First-principles data

amorphous HfO2 with 6.7 OH per nm², reaction [C4H9S]* + ZrCl4 → Cl* + [C4H9S]ZrCl3 at a full inhibitor layer of butanethiol (bound by BuSH + OH* → C4H9S* + H2O; 3.3 per nm²), 1.19 nm² cell, gas at 10 Pa
functional: transition-state theory on ωB97M-V//r2SCAN+rVV10
remark: not checked against measurements; in the adsorbed product the ligand only bridges to the surface; no saddle was found; one patch of a glass that a learned potential made; the products lie above the transition state; with estimated vibrations
log10 of the site-normalized net reaction rate in s⁻¹ at 150 °C, with competing channels neglected: -3.7
log10 of the site-normalized net reaction rate in s⁻¹ at 250 °C, with competing channels neglected: 1.1
log10 of the site-normalized net reaction rate in s⁻¹ at 350 °C, with competing channels neglected: 3.4

bare (0001) face of ruthenium, dimethylbis(methylcyclopentadienyl)hafnium adsorbed on a full inhibitor layer of butanethiol (bound by BuSH → C4H9S* + ½ H2; 5.7 per nm²), less one molecule per cell,, cell footprint 1.57 nm²
functional: transition-state theory on optB88-vdW//r2SCAN+rVV10
remark: not checked against measurements; with estimated vibrations
Arrhenius E_des for intact molecular desorption at 250 °C: 0.83 eV
common logarithm of k_des in s⁻¹ for the molecularly adsorbed species leaving intact at 150 °C: 8.4
common logarithm of k_des in s⁻¹ for the molecularly adsorbed species leaving intact at 250 °C: 10.4
common logarithm of k_des in s⁻¹ for the molecularly adsorbed species leaving intact at 350 °C: 11.6

bare (0001) face of cobalt, reaction CoCp2 → Co(C5H5)* + C5H5* (CoCp2 = bis(cyclopentadienyl)cobalt) at a full inhibitor layer of acetic acid (bound by AcOH → C2H3O2* + ½ H2; 6.8 per nm²), less one molecule per cell,, cell footprint 1.47 nm²
functional: optB88-vdW//r2SCAN+rVV10
remark: not checked against measurements; a structure isn't fully relaxed; from a constrained structure, not a true saddle; its electronic state is in doubt; the inhibitors move aside, over an unknown barrier
activation barrier from the adsorbed state: 4.29 eV

bare (110) face of molybdenum, reaction Ta(NtBu)(NMe2)3 → C10H26N4Ta* + H* (by C-H scission; Ta(NtBu)(NMe2)3 = (tert-butylimido)tris(dimethylamido)tantalum) at a full inhibitor layer of butanethiol (bound by BuSH → C4H9S* + ½ H2; 5.9 per nm²), 1.54 nm² supercell, gas pressure 10 Pa
functional: transition-state theory on rev-vdW-DF2//r2SCAN+rVV10
remark: not checked against measurements; from a constrained structure, not a true saddle; the final products' energy is unknown; the inhibitors move aside, over an unknown barrier; with estimated vibrations
log10 of the site-normalized net reaction rate in s⁻¹ at 150 °C, with competing channels neglected: -79.4
log10 of the site-normalized net reaction rate in s⁻¹ at 250 °C, with competing channels neglected: -65.4
log10 of the site-normalized net reaction rate in s⁻¹ at 350 °C, with competing channels neglected: -55.9

methyl-functionalized amorphous SiO2 (model of SiOCH) with 2.8 Si-CH3/nm² and 1.4 OH/nm², reaction O-H* + Si(nBu)(OH)3 → O-Si(nBu)(OH)2* + H2O (Si(nBu)(OH)3 = butyltrihydroxysilane), 1.45 nm² supercell, gas pressure 10 Pa
functional: transition-state theory on HSE06-D3(BJ)//r2SCAN+rVV10
remark: r2SCAN+rVV10 missed its lab check on sticking probabilities; one patch of a glass that a learned potential made; the slab may have a lower form
log10 of the rate constant from the adsorbed state in s⁻¹ at 250 °C: -2.4

bare (110) face of tungsten, reaction Hf(NMe2)4 → C8H23HfN4* + H* (by C-H scission; Hf(NMe2)4 = tetrakis(dimethylamido)hafnium) at a full inhibitor layer of pinacolborane (bound by HBpin → BC6H12O2* + ½ H2; 2.7 per nm²), cell footprint 1.48 nm²
functional: r2SCAN+rVV10
remark: not checked against measurements; a product has no bond to the surface, and might desorb
adsorbed-product state energy with respect to the isolated reactants: 0.03 eV

Si(100)(2×1) saturated with one NH2/H pair per dimer (all NH2 on one side of the row), reaction Si-H* + MoCl5 → Si-Cl* + MoHCl4, cell footprint 1.18 nm²
functional: r2SCAN+rVV10
remark: this method missed its lab check on barriers
ETS relative to the separated reactants: -0.61 eV

bare TiN(100), MoCl5 adsorbed on a full inhibitor layer of methanesulfonic acid (bound by MeSO3H → CH3SO3* + ½ H2; 5.6 per nm²), 1.78 nm² cell, gas at 10 Pa
functional: transition-state theory on optB88-vdW//r2SCAN+rVV10
remark: not checked against measurements; the adsorbed precursor is ionized, so this holds only at about one per cell; with estimated vibrations
log10 of the equilibrium fractional coverage of the molecular (non-dissociated) precursor state at 400 °C, ignoring its reactions: -6.1

bare (111) face of rhodium, reaction C4H9S* → C4H9* + S* at a full inhibitor layer of butanethiol (bound by BuSH → C4H9S* + ½ H2; 7.0 per nm²), cell footprint 0.99 nm²
functional: optB88-vdW//r2SCAN+rVV10
remark: r2SCAN+rVV10 missed its lab check on layers' densities and losses; its electronic state is in doubt; r2SCAN+rVV10's magnetism here may be an artefact; the products may lie far above their lowest places
reaction energy with products adsorbed: 1.30 eV

θ-TaN(0001), with a full layer of NH in the places of the next N, aniline adsorbed, cell footprint 0.89 nm²
functional: RPBE//r2SCAN+rVV10
remark: not checked against measurements; a structure isn't fully relaxed; its electronic state is in doubt
adsorption energy for molecular (undissociated) adsorption, negative if favourable: 0.34 eV

Ge(100)-(2×1) with two H per dimer, one on each dimer atom, reaction Ge-H* + Hf(NMe2)4 → Ge-NMe2* + HfH(NMe2)3 (Hf(NMe2)4 = tetrakis(dimethylamido)hafnium), 1.28 nm² supercell, gas pressure 10 Pa
functional: transition-state theory on HSE06-D3(BJ)//r2SCAN+rVV10
remark: r2SCAN+rVV10 missed its lab check on sticking probabilities; a lower path may exist; with estimated vibrations
log10 of the rate constant from the adsorbed state in s⁻¹ at 250 °C: 2.8

disordered RuO2 on Ru(0001) with an OH density of 3.8 nm⁻² (ruthenium native-oxide model), bis(cyclopentadienyl)ruthenium adsorbed, cell footprint 1.57 nm²
functional: r2SCAN+rVV10
remark: one patch of a glass that a learned potential made
minimum interatomic distance between Ru of the adsorbed molecule and H of the substrate surface: 2.52 Å
adsorbate net charge from Bader analysis: 0.14 e